According to DFT (r2SCAN), the (110) surface of YLuS$_3$ in Cmcm (t$_{film}$ = 10.7 Å) has a surface energy σ of 1.09 J/m².

At the HISS level, the (10$\bar{1}$0) surface of Sc$_2$HfZn$_6$ in P6/mmm (t$_{film}$ = 6.4 Å) (remark: doubtful: it includes the strain energy of another functional's geometry) shows a surface energy σ of 1.61 J/m².

According to hybrid DFT (HSE06), the (100) surface of Ag2CuSbTe4 in I-42m (9.3 Å film) (remark: doubtful: it includes the strain energy of another functional's geometry) has a surface energy σ of 0.36 J/m².

At the BEEF-vdW level, the (010) surface of La$_6$NSe$_3$S$_2$ in C2/m (t$_{film}$ = 6.1 Å) (remark: doubtful: it includes the strain energy of another functional's geometry) shows a surface energy σ of 0.91 J/m².

At the DFT (PBEsol) level, the (101) surface of Ta$_2$Rh$_2$In in I4/mmm (t$_{film}$ = 9.3 Å) shows a surface energy σ of 2.45 J/m².

At the hybrid DFT (HSE06) level, the (001) surface of ZrInSn in Cmcm (t$_{film}$ = 8.3 Å) (remark: doubtful: it includes the strain energy of another functional's geometry) shows a surface energy σ of 1.22 J/m².

According to hybrid DFT (HSE06), the (100) surface of Ti2Ru3Ni2Al3 in C2/m (11.9 Å film) (remark: doubtful: it includes the strain energy of another functional's geometry) has a surface energy σ of 2.45 J/m².

According to DFT (r2SCAN), the (001) surface of Sr$_8$Ag in I4/mmm (t$_{film}$ = 8.8 Å) has a surface energy σ of 0.35 J/m².

According to DFT (r2SCAN), the (11-20) surface of Ba2Pd6AlSb in R-3m (10.3 Å film) (remark: doubtful: the cell's symmetry or starting geometry may have kept it from a lower structure) has a surface energy σ of 0.88 J/m².

At the DFT (PBEsol) level, the (11$\bar{2}$0) surface of Si$_4$CGe$_3$ in P3m1 (t$_{film}$ = 9.2 Å) shows a surface energy σ of 0.51 J/m².

At the DFT (PBEsol) level, the (110) surface of Sc$_5$As$_4$S in I4/m (t$_{film}$ = 12.0 Å) shows a surface energy σ of 1.24 J/m².

At the PET-OMat-S (machine-learned potential) level, the (100) surface of Cu$_3$In in I4/mmm (t$_{film}$ = 5.7 Å) shows a surface energy σ of 1.15 J/m².

According to rev-vdW-DF2, the (100) surface of CaPd$_2$In$_7$ in I4/mmm (t$_{film}$ = 6.9 Å) (remark: doubtful: it includes the strain energy of another functional's geometry) has a surface energy σ of 0.81 J/m².

According to BEEF-vdW, the (100) surface of La$_2$NBi in P4/nmm (t$_{film}$ = 11.9 Å) (remark: doubtful: it includes the strain energy of another functional's geometry) has a surface energy σ of 0.82 J/m².

At the SevenNet-0 (machine-learned potential) level, the (100) surface of KRh$_2$P$_2$ in I4/mmm (t$_{film}$ = 7.8 Å) shows a surface energy σ of 0.81 J/m².

According to PET-MAD-S 1.6 (machine-learned potential), the (110) surface of MgC$_2$ in P4$_2$/mnm (t$_{film}$ = 13.9 Å) has a surface energy σ of 0.82 J/m².

At the hybrid DFT (HSE06) level, the (10$\bar{1}$0) surface of Sc$_2$ZnAl$_3$ in P6$_3$/mmc (t$_{film}$ = 9.2 Å) (remark: doubtful: it includes the strain energy of another functional's geometry) shows a surface energy σ of 1.41 J/m².

At the DFT (PBEsol) level, the (100) surface of InGeTe$_3$ in P2$_1$/m (t$_{film}$ = 11.1 Å) shows a surface energy σ of 0.16 J/m².

According to MACE-MPA-0 (machine-learned potential), the (10-10) surface of La3NiIn3Ge2 in P-62m (19.4 Å film) has a surface energy σ of 0.75 J/m².

According to r²SCAN+rVV10, the (10-10) surface of Fe2Co2PtNi in P-3m1 (14.0 Å film) (remark: doubtful: it includes the strain energy of another functional's geometry) has a surface energy σ of 2.66 J/m².

According to DFT (r2SCAN), the (100) surface of PbFCl-type GdOCl (t$_{film}$ = 9.7 Å) has a surface energy σ of 0.88 J/m².

At the hybrid DFT (HSE06) level, the (101) surface of Ti$_4$NbGe$_3$ in I4/mcm (t$_{film}$ = 6.8 Å) (remark: doubtful: it includes the strain energy of another functional's geometry) shows a surface energy σ of 1.93 J/m².

According to MACE-MPA-0 (machine-learned potential), the (100) surface of La2SbTe3 in P4/nmm (11.1 Å film) has a surface energy σ of 0.66 J/m².

At the DFT (PBEsol) level, the (010) surface of Mg$_2$Cd$_3$S$_4$Se in Imm2 (t$_{film}$ = 8.2 Å) shows a surface energy σ of 0.47 J/m².